r2SCAN+rVV10 run on cubic NdB₆(111) grown on cubic NdSe(100) finished: work of separation = 1.18 J/m², shortest distance across = 2.60 Å, contact potential = 1.70 eV
r2SCAN+rVV10 run on Ag(001) on MgGa2O4(001) (spinel structure) (remark: this method failed a lab check: a work of adhesion's change between two substrates) finished: work of separation = 0.870 J/m², work of adhesion (at most twice the metal's surface energy) = 0.868 J/m², contact angle = 109 degrees
r2SCAN+rVV10 run on cubic KH(100) grown on cubic BaSnO₃(100), fit 3 finished: work of separation = 1.99 J/m², shortest distance across = 1.87 Å, interface dipole = -2.50 eV
r2SCAN+rVV10 run on hexagonal VP(10-10) grown on tetragonal FePt(001) finished: work of separation = 4.04 J/m², shortest distance across = 2.21 Å, contact potential = 0.382 eV
r2SCAN+rVV10 run on hexagonal MoC(10-10) grown on cubic TaRuSb(110) (remark: this method failed a lab check: work of separation) finished: work of separation = 4.04 J/m²
r2SCAN+rVV10 run on tetragonal PrSF(001) grown on cubic BaSnO₃(100), fit 3 finished: work of separation = 0.998 J/m², shortest distance across = 2.22 Å, interface dipole = 1.19 eV
r2SCAN+rVV10 run on tetragonal Nb₃B₂(100) grown on orthorhombic Ag₂BaSnS₄(001) (remark: this method failed a lab check: work of separation) finished: work of separation = 2.41 J/m²
r2SCAN+rVV10 run on cubic Pt(110) grown on cubic TiRu(110), fit 4 finished: work of separation = 5.18 J/m², shortest distance across = 2.46 Å, contact potential = 1.06 eV
r2SCAN+rVV10 run on orthorhombic BaSiO₃(001) grown on hexagonal MoTe₂(0001) finished: work of separation = 0.307 J/m², shortest distance across = 3.20 Å, interface dipole = -0.337 eV
r2SCAN+rVV10 run on Fm-3m YH2(111) on Cmcm TiSi2(021), fit 3 finished: work of separation = 1.86 J/m², shortest distance across = 1.85 Å, contact potential = -1.95 eV
r2SCAN+rVV10 run on cubic LaSe(100) grown on orthorhombic LaOS(201), fit 3 (remark: this method failed a lab check: work of separation) finished: work of separation = 1.61 J/m²
r2SCAN+rVV10 run on monoclinic Co₂Al₉(001) grown on cubic Cu(111) finished: work of separation = 3.04 J/m², shortest distance across = 2.33 Å, contact potential = -0.794 eV
r2SCAN+rVV10 run on cubic GaSb(110) grown on cubic TlCl(110) finished: work of separation = 0.334 J/m², shortest distance across = 2.34 Å, interface dipole = 0.258 eV
r2SCAN+rVV10 run on tetragonal TeO₂(110) grown on trigonal SnSe₂(0001) finished: work of separation = 0.198 J/m², shortest distance across = 3.34 Å, interface dipole = -0.0892 eV
r2SCAN+rVV10 run on P42/mnm MgSb2O6(100) on P42/mnm SnO2(100) finished: work of separation = 3.30 J/m², shortest distance across = 2.00 Å, interface dipole = 0.00157 eV
r2SCAN+rVV10 run on rock salt-structured TaC(001)–Cr(110) interface finished: work of separation = 3.16 J/m², work of adhesion (at most twice the metal's surface energy) = 3.16 J/m², contact angle = 89.5 degrees, spacing = 1.76 Å
r2SCAN+rVV10 run on monoclinic TiO(001) grown on hexagonal CuAlO₂(11-20) (remark: this method failed a lab check: work of separation) finished: work of separation = 1.80 J/m²
r2SCAN+rVV10 run on tetragonal HgCdTe₂(001) [zincblende (100)] grown on orthorhombic CaSc₂O₄(001) finished: work of separation = 0.501 J/m², shortest distance across = 2.49 Å, interface dipole = 0.355 eV
r2SCAN+rVV10 run on cubic LaS(100) grown on cubic PdCu₃(100) finished: work of separation = 2.17 J/m², shortest distance across = 2.57 Å, contact potential = -2.86 eV
r2SCAN+rVV10 run on tetragonal MnPt(101) grown on tetragonal GeO₂(100) (remark: this method failed a lab check: work of separation) finished: work of separation = 1.50 J/m²
r2SCAN+rVV10 run on P-62m Pt2Ge(10-10) on I4/mmm MoSi2(001) finished: work of separation = 3.77 J/m², shortest distance across = 2.24 Å, contact potential = 0.669 eV
r2SCAN+rVV10 run on cubic HfW₂(111) grown on cubic Ta(111) finished: work of separation = 6.04 J/m², shortest distance across = 2.64 Å, contact potential = 1.14 eV
r2SCAN+rVV10 run on cubic CaS(100) grown on tetragonal PbTiO₃(100) finished: work of separation = 1.74 J/m², shortest distance across = 2.43 Å, interface dipole = 0.323 eV
r2SCAN+rVV10 run on F-43m GaSb(110) on Fm-3m BaF2(110) finished: work of separation = 0.556 J/m², shortest distance across = 1.99 Å, interface dipole = 2.57 eV